Computed values

short-circuited TiB$_2$(0001)/Zn$_{0.67}$Mg$_{0.33}$O(0001)/TiB$_2$(0001) capacitor with a wurtzite film and Ti-terminated electrodes, 8 cation planes thick, ordered alloy with zigzag chains of the rarer cation, AlB2-type TiB2 strained to fit the film, single domain, planes counted from the interface that the polarization points away from | r2SCAN+rVV10 (remark: not checked against measurements; the electrode is strained by up to 7.3%; an interface reacted) | out-of-plane polar shift between the cation and anion sublattices at cation layer 1 1.09 Å | out-of-plane polar shift between the cation and anion sublattices at cation layer 2 0.71 Å | out-of-plane polar shift between the cation and anion sublattices at cation layer 3 0.66 Å | out-of-plane polar shift between the cation and anion sublattices at cation layer 4 0.64 Å | out-of-plane polar shift between the cation and anion sublattices at cation layer 5 0.64 Å | out-of-plane polar shift between the cation and anion sublattices at cation layer 6 0.64 Å
short-circuited capacitor of tetragonal P4mm BaTiO$_3$ (001) between a SrO-terminated SrRuO$_3$(001) bottom electrode and an Al(001) top electrode, thickness 17 cation planes, TiO$_2$ ending, SrRuO$_3$ (cubic perovskite) and Al (fcc) strained to fit the film, abrupt monodomain, downward polarization, plane 1 at the top interface | r2SCAN+rVV10 (remark: not checked against measurements; an electrode reconstructed) | out-of-plane polar shift between the cation and anion sublattices at cation layer 1 0.26 Å | out-of-plane polar shift between the cation and anion sublattices at cation layer 2 0.19 Å | out-of-plane polar shift between the cation and anion sublattices at cation layer 3 0.19 Å | out-of-plane polar shift between the cation and anion sublattices at cation layer 4 0.16 Å | out-of-plane polar shift between the cation and anion sublattices at cation layer 5 0.17 Å | out-of-plane polar shift between the cation and anion sublattices at cation layer 6 0.15 Å
a shorted capacitor of wurtzite AlN (0001) on Pt(111) and under Ti-ended TiN(111), 8 cation planes thick, fcc Pt and rock-salt TiN strained to fit the film, abrupt single-domain model, polarized away from the top interface, planes counted from the interface that the polarization points away from | r2SCAN+rVV10 (remark: not checked against measurements) | out-of-plane polar shift between the cation and anion sublattices at cation layer 1 0.59 Å | out-of-plane polar shift between the cation and anion sublattices at cation layer 2 0.60 Å | out-of-plane polar shift between the cation and anion sublattices at cation layer 3 0.60 Å | out-of-plane polar shift between the cation and anion sublattices at cation layer 4 0.60 Å | out-of-plane polar shift between the cation and anion sublattices at cation layer 5 0.61 Å | out-of-plane polar shift between the cation and anion sublattices at cation layer 6 0.61 Å